At the transition-state theory on optB88-vdW//r²SCAN+rVV10 level, pentakis(dimethylamido)tantalum adsorbed on a full inhibitor layer of acetylacetone (enol) (bound by Hacac → C5H7O2* + ½ H2; 2.7 per nm²), less one molecule per cell, on bare tungsten(110) (1.48 nm² cell) (remark: not checked against measurements; with estimated vibrations) shows a Arrhenius activation energy of molecular desorption (250 °C) of 1.08 eV, a log10 of the rate constant of molecular desorption in s⁻¹ (150 °C) of 6.7, a log10 of the rate constant of molecular desorption in s⁻¹ (250 °C) of 9.2 and a log10 of the rate constant of molecular desorption in s⁻¹ (350 °C) of 10.9.
According to transition-state theory on r²SCAN+rVV10, bis(ethylcyclopentadienyl)ruthenium adsorbed on a full inhibitor layer of (3-aminopropyl)triethoxysilane (bound by APTES + H* → SiC7H18NO2* + C2H6O; 1.4 per nm²), less one molecule per cell, on a-SiO<sub>2</sub> (4.1 OH/nm²) (1.45 nm² cell) (remark: not checked against measurements; one patch of a glass that a learned potential made; the slab has a lower form; with estimated vibrations) has a Arrhenius activation energy of molecular desorption (250 °C) of 1.09 eV, a log10 of the prefactor of molecular desorption in s⁻¹ (250 °C) of 18.2, a log10 of the rate constant of molecular desorption in s⁻¹ (150 °C) of 5.2, a log10 of the rate constant of molecular desorption in s⁻¹ (250 °C) of 7.7 and a log10 of the rate constant of molecular desorption in s⁻¹ (350 °C) of 9.4.
At the transition-state theory on r²SCAN+rVV10 level, tricarbonyl(trimethylenemethane)ruthenium adsorbed on a full inhibitor layer of HCOOH (bound by HCOOH + NH2* → CHO2* + NH3; 4.3 per nm²), less one molecule per cell, on a-Si<sub>3</sub>N<sub>4</sub> surface bearing 4.3 NH<sub>2</sub> groups and 4.3 NH groups per nm² (1.16 nm² cell) (remark: not checked against measurements; one patch of a glass that a learned potential made; the slab has a lower form; with estimated vibrations) shows a Arrhenius activation energy of molecular desorption (250 °C) of 0.55 eV, a log10 of the prefactor of molecular desorption in s⁻¹ (250 °C) of 17.6, a log10 of the rate constant of molecular desorption in s⁻¹ (150 °C) of 11.0, a log10 of the rate constant of molecular desorption in s⁻¹ (250 °C) of 12.3 and a log10 of the rate constant of molecular desorption in s⁻¹ (350 °C) of 13.1.
According to transition-state theory on HSE06-D3(BJ)//r²SCAN+rVV10, MoO2Br2 adsorbed on a full inhibitor layer of (dimethylamino)trimethylsilane (bound by SiMe3(NMe2) + H* → SiC3H9* + C2H7N; 2.7 per nm²), less one molecule per cell, on a-Al<sub>2</sub>O<sub>3</sub> (7.2 OH/nm²) (1.11 nm² cell) (remark: not checked against measurements; one patch of a glass that a learned potential made; the slab has a lower form; with estimated vibrations) has a Arrhenius activation energy of molecular desorption (400 °C) of 1.61 eV, a log10 of the rate constant of molecular desorption in s⁻¹ (250 °C) of 1.9, a log10 of the rate constant of molecular desorption in s⁻¹ (400 °C) of 5.4 and a log10 of the rate constant of molecular desorption in s⁻¹ (550 °C) of 7.5.
At the transition-state theory on HSE06-D3(BJ)//r²SCAN+rVV10 level, dichlorobis(cyclopentadienyl)hafnium adsorbed on a full inhibitor layer of acetic acid (bound by AcOH + OH* → C2H3O2* + H2O; 6.7 per nm²), less one molecule per cell, on a-HfO<sub>2</sub> (6.7 OH/nm²) (1.19 nm² cell) (remark: not checked against measurements; a better pose may have been missed; one patch of a glass that a learned potential made; with estimated vibrations) shows a Arrhenius activation energy of molecular desorption (250 °C) of 0.71 eV, a log10 of the rate constant of molecular desorption in s⁻¹ (150 °C) of 9.2, a log10 of the rate constant of molecular desorption in s⁻¹ (250 °C) of 10.8 and a log10 of the rate constant of molecular desorption in s⁻¹ (350 °C) of 11.9.
According to transition-state theory on r²SCAN+rVV10, RuO4 adsorbed on a full inhibitor layer of methanesulfonic acid (bound by MeSO3H → CH3SO3* + ½ H2; 5.7 per nm²), less one molecule per cell, on bare ruthenium(0001) (1.57 nm² cell) (remark: not checked against measurements; with estimated vibrations) has a Arrhenius activation energy of molecular desorption (250 °C) of 3.21 eV, a log10 of the prefactor of molecular desorption in s⁻¹ (250 °C) of 17.7, a log10 of the rate constant of molecular desorption in s⁻¹ (150 °C) of -20.6, a log10 of the rate constant of molecular desorption in s⁻¹ (250 °C) of -13.2 and a log10 of the rate constant of molecular desorption in s⁻¹ (350 °C) of -8.3.